First-principles data

CuF7Ru (space group #74); r2SCAN; Cu–F nearest-neighbor distance: 1.84 Å; Ru–F nearest-neighbor distance: 1.84 Å
F11FeNaZr2 (space group #12); r2SCAN+U; Zr–F nearest-neighbor distance: 1.95 Å; Fe–F nearest-neighbor distance: 2.02 Å; Na–F nearest-neighbor distance: 2.20 Å
Cd2Mg2Se3Te (space group #5); r2SCAN+rVV10; Mg–Se nearest-neighbor distance: 2.56 Å; Cd–Se nearest-neighbor distance: 2.65 Å; Mg–Te nearest-neighbor distance: 2.76 Å
GeN4SiZn2 (space group #4); r2SCAN; Si–N nearest-neighbor distance: 1.75 Å; Ge–N nearest-neighbor distance: 1.84 Å; Zn–N nearest-neighbor distance: 2.01 Å
Ga3O7V (space group #160); r2SCAN; V–O nearest-neighbor distance: 1.66 Å; Ga–O nearest-neighbor distance: 1.86 Å
Hg1201 (Ba2CuHgO4) (space group #123); r2SCAN; Cu–O nearest-neighbor distance: 1.94 Å; Hg–O nearest-neighbor distance: 1.98 Å; Ba–O nearest-neighbor distance: 2.71 Å
Cr4CuMnS8 (space group #216); r2SCAN; Cu–S nearest-neighbor distance: 2.29 Å; Mn–S nearest-neighbor distance: 2.34 Å; Cr–S nearest-neighbor distance: 2.40 Å
SrAgSeF (space group P4/nmm); r2SCAN; Sr–F nearest-neighbor distance: 2.49 Å; Ag–Se nearest-neighbor distance: 2.78 Å
NO3Sr2Ta (space group #63); r2SCAN; Ta–N nearest-neighbor distance: 1.96 Å; Ta–O nearest-neighbor distance: 2.02 Å; Sr–O nearest-neighbor distance: 2.45 Å
O6Ta2Ti (space group #136); r2SCAN+U; Ta–O nearest-neighbor distance: 1.98 Å; Ti–O nearest-neighbor distance: 2.14 Å
Ca4Cu3P5Zn2 (space group #194); r2SCAN; Cu–P nearest-neighbor distance: 2.32 Å; Zn–P nearest-neighbor distance: 2.42 Å; Ca–P nearest-neighbor distance: 2.93 Å
copper(I) azide (CuN3) (space group #141); r2SCAN+rVV10; N–N nearest-neighbor distance: 1.18 Å; Cu–N nearest-neighbor distance: 1.92 Å
Na3MoN3 (space group Cc); r2SCAN; Mo–N nearest-neighbor distance: 1.80 Å; Na–N nearest-neighbor distance: 2.33 Å
InS3Sc (space group #11); r2SCAN+rVV10; In–S nearest-neighbor distance: 2.39 Å; Sc–S nearest-neighbor distance: 2.54 Å
NiO6RhTe (space group #102); r2SCAN+U; Te–O nearest-neighbor distance: 1.94 Å; Rh–O nearest-neighbor distance: 1.96 Å; Ni–O nearest-neighbor distance: 2.00 Å
Ag6BaF12 (space group #166); r2SCAN; Ag–F nearest-neighbor distance: 2.14 Å; Ba–F nearest-neighbor distance: 2.76 Å
Ba2ZnIrO6 (space group Fm-3m); r2SCAN; Ir–O nearest-neighbor distance: 1.94 Å; Zn–O nearest-neighbor distance: 2.11 Å; Ba–O nearest-neighbor distance: 2.86 Å
Aurivillius-phase calcium bismuth tantalate (space group #36); r2SCAN; Ta–O nearest-neighbor distance: 1.88 Å; Bi–O nearest-neighbor distance: 2.17 Å; Ca–O nearest-neighbor distance: 2.36 Å
Sr2MgWO6 (space group Fm-3m); r2SCAN; W–O nearest-neighbor distance: 1.91 Å; Mg–O nearest-neighbor distance: 2.04 Å; Sr–O nearest-neighbor distance: 2.80 Å
KLiSi2O5 (space group P21); r2SCAN; Si–O nearest-neighbor distance: 1.57 Å; Li–O nearest-neighbor distance: 1.89 Å; K–O nearest-neighbor distance: 2.73 Å
Ni2O4Pd (space group #65); r2SCAN+U; Pd–O nearest-neighbor distance: 1.99 Å; Ni–O nearest-neighbor distance: 2.10 Å
chalcopyrite MgSiN2 (space group I-42d); r2SCAN; Si–N nearest-neighbor distance: 1.75 Å; Mg–N nearest-neighbor distance: 2.09 Å
Ba4O12Ti3Zr (space group #107); r2SCAN; Ti–O nearest-neighbor distance: 1.82 Å; Zr–O nearest-neighbor distance: 2.08 Å; Ba–O nearest-neighbor distance: 2.83 Å
Cr2O8Zr (space group #164); r2SCAN+rVV10; Cr–O nearest-neighbor distance: 1.57 Å; Zr–O nearest-neighbor distance: 2.08 Å